DFT results

crystal & space group & case & functional & remark & mean carrier speed at the Fermi energy [10⁵ m/s] \\
\hline
NiAs-type VP & P6$_3$/mmc, No. 194 & initial structure: NiAs type & v2-sregTM & doubtful & 2.418 \\
Sc$_2$RuNi & P4/mmm, No. 123 & pressurized to 5 GPa & GGA-PBEsol & doubtful & 3.934 \\